Compound & Case & Method & Remark & Result \\
\hline
InGaZnO$_{4}$ in a low-density amorphous state at 5.53 g/cm³ & Zn atom (bonded to 4 O; 3.84 Å from the defect) at an O vacancy (charge +2; the missing O was bonded to 1 In and 3 Zn; nearest metals Zn at 2.1 Å, In at 2.2 Å, Zn at 2.7 Å, Zn at 2.8 Å and Ga at 3.3 Å) & r2SCAN meta-GGA & such values missed their lab check; a learned potential made the glass & ⁶⁷Zn quadrupolar coupling constant C_Q -16.0 MHz; η$_{Q}$ 0.61 \\
amorphous gallium-zinc oxide (2:1 Ga:Zn) & Zn atom (bonded to 4 O at 1.91 to 2.02 Å), melt-quench model no. 2, without defects & r2SCAN meta-GGA & such values missed their lab check; a learned potential made the glass & ⁶⁷Zn quadrupolar coupling constant C_Q 21.1 MHz; η$_{Q}$ 0.17 \\
amorphous gallium-zinc oxide (1:2 Ga:Zn) & Zn atom (bonded to 4 O; 2.32 Å from the defect) at interstitial H (charge -1; as H on metal; nearest metals Ga at 1.5 Å, Zn at 2.2 Å, Zn at 2.3 Å, Zn at 2.9 Å and Zn at 3.4 Å) & r2SCAN meta-GGA & such values missed their lab check; a learned potential made the glass; usually not the lowest form at this charge; the sign means little, as η is near 1 & ⁶⁷Zn quadrupolar coupling constant C_Q 21.1 MHz; η$_{Q}$ 0.95 \\
amorphous In-Ga-Zn oxide (In:Ga:Zn = 1:3:2) & Zn atom (bonded to 4 O at 1.88 to 2.07 Å), defect-free, quenched sample 1 & HSE06 on r2SCAN geometries & such values missed their lab check; a learned potential made the glass & ⁶⁷Zn quadrupolar coupling constant C_Q -23.1 MHz \\
amorphous In-Ga-Zn-O (In:Ga:Zn = 1:1:2) & Zn atom (with a share of the trapped electrons; neighbours O at 1.91, 1.98 and 2.08 Å; nearest metal Zn at 2.61 Å; 4.59 Å from the defect) at interstitial H (charge -1; as a hydroxyl; nearest metals In at 2.5 Å, In at 2.6 Å, Zn at 2.6 Å, Zn at 2.8 Å and In at 2.9 Å) & HSE06 on r2SCAN geometries & such values missed their lab check; a learned potential made the glass; metals trap two of the electrons, and in HSE06 such forms are almost never as stable as charge +1 & ⁶⁷Zn quadrupolar coupling constant C_Q 21.5 MHz; η$_{Q}$ 0.33 \\
amorphous In-Ga-Zn-O (In:Ga:Zn = 5:1:3) & Zn atom (bonded to 5 O at 1.98 to 2.17 Å), melt-quench model no. 2, without defects & HSE06 on r2SCAN geometries & such values missed their lab check; a learned potential made the glass & ⁶⁷Zn quadrupolar coupling constant C_Q 19.2 MHz \\
amorphous In-Ga-Zn-O (In:Ga:Zn = 2:1:1) & Zn atom (bonded to 4 O; 3.92 Å from the defect) at an O vacancy holding one H (charge +1; as H on metal; the missing O was bonded to 3 In and 1 Zn; nearest metals In at 1.9 Å, In at 2.5 Å, Zn at 2.6 Å, In at 2.7 Å and In at 3.3 Å) & HSE06 on r2SCAN geometries & such values missed their lab check; a learned potential made the glass; includes a lasting rearrangement of the glass & ⁶⁷Zn quadrupolar coupling constant C_Q 25.3 MHz \\
amorphous indium-zinc oxide (1:1 In:Zn) & Zn atom (neighbours O at 1.88, 1.92 and 1.95 Å; H at 1.67 Å; nearest metal Zn at 2.96 Å; 1.67 Å from the defect) at interstitial H (charge -1; as H on metal; nearest metals Zn at 1.7 Å, In at 1.8 Å, In at 3.1 Å, Zn at 3.1 Å and In at 3.3 Å) & LAK on r2SCAN geometries & such values missed their lab check; a learned potential made the glass; usually not the lowest form at this charge; includes a lasting rearrangement of the glass & ⁶⁷Zn quadrupolar coupling constant C_Q 14.9 MHz; η$_{Q}$ 0.23 \\
amorphous In-Ga-Zn-O (In:Ga:Zn = 5:1:6) & Zn atom (bonded to 5 O at 1.93 to 2.29 Å), melt-quench model no. 2, without defects & HSE06 on r2SCAN geometries & such values missed their lab check; a learned potential made the glass & ⁶⁷Zn quadrupolar coupling constant C_Q 18.1 MHz \\
amorphous indium-zinc oxide (2:1 In:Zn) & Zn atom (bonded to 4 O; 3.98 Å from the defect) at an O vacancy (charge +2; the missing O was bonded to 3 In and 1 Zn; nearest metals In at 2.1 Å, In at 2.2 Å, Zn at 2.3 Å, In at 2.7 Å and Zn at 3.2 Å) & LAK on r2SCAN geometries & such values missed their lab check; a learned potential made the glass; includes a lasting rearrangement of the glass & ⁶⁷Zn quadrupolar coupling constant C_Q 32.4 MHz \\
amorphous In-Zn oxide (In:Zn = 1:5) & Zn atom (bonded to 4 O; 3.19 Å from the defect) at interstitial H (charge -1; as H on metal; nearest metals Zn at 1.7 Å, Zn at 1.9 Å, Zn at 2.3 Å, Zn at 2.6 Å and Zn at 3.1 Å) & LAK on r2SCAN geometries & such values missed their lab check; a learned potential made the glass; usually not the lowest form at this charge & ⁶⁷Zn quadrupolar coupling constant C_Q -17.4 MHz \\
amorphous In-Ga-Zn-O (In:Ga:Zn = 10:1:1) & Zn atom (bonded to 4 O; 2.20 Å from the defect) at an O vacancy holding two H (charge +2; as one H on metal and a hydroxyl; the missing O was bonded to 2 In, 1 Ga and 1 Zn; nearest metals In at 2.1 Å, Zn at 2.2 Å, In at 2.2 Å, Ga at 2.4 Å and Ga at 3.7 Å) & r2SCAN meta-GGA & such values missed their lab check; a learned potential made the glass & ⁶⁷Zn quadrupolar coupling constant C_Q 32.3 MHz; η$_{Q}$ 0.26 \\
amorphous In-Ga-Zn-O (In:Ga:Zn = 2:1:2) & Zn atom (bonded to 4 O; 3.27 Å from the defect) at interstitial H (charge -1; as H on metal; nearest metals Zn at 1.6 Å, Zn at 1.7 Å, Ga at 2.8 Å, Zn at 3.3 Å and Ga at 3.3 Å) & HSE06 on r2SCAN geometries & such values missed their lab check; a learned potential made the glass; usually not the lowest form at this charge & ⁶⁷Zn quadrupolar coupling constant C_Q 26.0 MHz \\
amorphous gallium-zinc oxide (1:5 Ga:Zn) & Zn atom (bonded to 4 O; 3.96 Å from the defect) at interstitial H (charge +1; as a hydroxyl; nearest metals Zn at 2.4 Å, Zn at 2.5 Å, Zn at 2.5 Å, Zn at 2.6 Å and Zn at 2.6 Å) & r2SCAN meta-GGA & such values missed their lab check; a learned potential made the glass & ⁶⁷Zn quadrupolar coupling constant C_Q 24.1 MHz; η$_{Q}$ 0.39 \\
amorphous In-Ga-Zn oxide (In:Ga:Zn = 4:2:3) & Zn atom (bonded to 4 O; to 5 O without the defect; 2.83 Å from the defect) at an O vacancy holding one H (charge +1; as H on metal; the missing O was bonded to 1 In, 1 Ga and 2 Zn; nearest metals Ga at 1.7 Å, Zn at 2.1 Å, In at 2.5 Å, Zn at 2.8 Å and Zn at 3.5 Å) & HSE06 on r2SCAN geometries & such values missed their lab check; a learned potential made the glass; the sign means little, as η is near 1 & ⁶⁷Zn quadrupolar coupling constant C_Q -25.1 MHz \\
amorphous In-Ga-Zn-O (In:Ga:Zn = 1:1:4) & Zn atom (bonded to 4 O at 1.90 to 2.10 Å) (the lower in coupling of 2 such), melt-quench model no. 2, without defects & HSE06 on r2SCAN geometries & such values missed their lab check; a learned potential made the glass; the sign means little, as η is near 1 & ⁶⁷Zn quadrupolar coupling constant C_Q -23.1 MHz \\
amorphous In-Ga-Zn-O (In:Ga:Zn = 3:1:2) & Zn atom (bonded to 4 O; 2.86 Å from the defect) at interstitial H (charge +1; as a hydroxyl; nearest metals Ga at 2.7 Å, In at 2.8 Å, In at 2.8 Å, In at 2.8 Å and Zn at 2.9 Å) & r2SCAN meta-GGA & such values missed their lab check; a learned potential made the glass; includes a lasting rearrangement of the glass & ⁶⁷Zn quadrupolar coupling constant C_Q 41.3 MHz; η$_{Q}$ 0.65 \\
amorphous In-Ga-Zn oxide (In:Ga:Zn = 1:3:6) & Zn atom (bonded to 4 O; 3.02 Å from the defect) at interstitial H (charge -1; as a hydroxyl; nearest metals Zn at 2.5 Å, Zn at 2.6 Å, In at 2.7 Å, Ga at 3.0 Å and Zn at 3.0 Å) & r2SCAN meta-GGA & such values missed their lab check; a learned potential made the glass; it may ionize in a larger cell; metals trap two of the electrons, and in HSE06 such forms are almost never as stable as charge +1; includes a lasting rearrangement of the glass; the sign means little, as η is near 1 & ⁶⁷Zn quadrupolar coupling constant C_Q 19.7 MHz; η$_{Q}$ 0.93 \\
amorphous In-Ga-Zn oxide (In:Ga:Zn = 2:2:1) & Zn atom (bonded to 4 O at 1.85 to 2.13 Å), defect-free, quenched sample 6 & r2SCAN meta-GGA & such values missed their lab check; a learned potential made the glass & ⁶⁷Zn quadrupolar coupling constant C_Q -31.3 MHz; η$_{Q}$ 0.54 \\